fluorite calcium fluoride, La-O pair (La<sub>Ca</sub>–O<sub>F</sub>), charge 0, C3v symmetry
functional: r2SCAN meta-GGA
O–La bond length at the defect: 2.180 Å
net μ<sub>spin</sub>: 0 μ_B